Simulation summary

With rev-vdW-DF2//r2SCAN+rVV10, we obtain for the ligand transfer F* + AlCl3 → Cl* + AlFCl2, which hands Cl to a top Zr atom (originally bonded to 5 F and 3 O) on F-terminated m-ZrO2(-111) (18.0 F nm⁻²) (cell area 1.33 nm²) (remark: not checked against measurements; the starting site has a lower form; the surface is metastable, as it has a lower form) an adsorption energy before reaction (negative if bound) of -1.13 eV, a reaction energy (from the separated reactants to the separated products) of 0.15 eV, a reaction energy (from the separated reactants to the adsorbed products, before desorption) of -0.40 eV and a desorption energy of the gaseous product of 0.56 eV.
With r2SCAN+rVV10, we obtain for the reaction SiH4(g) → SiH3* + H* (dissociative adsorption) at neighbouring atoms of two dimers in one row (bare Si and bare Si) on Si(001)-(2×1):H surface, apart from the reacting sites (surface supercell of 2.36 nm²) (remark: not checked against measurements) an adsorption energy before reaction (negative if bound) of -0.24 eV and a reaction energy (from the separated reactants to the product) of -2.48 eV.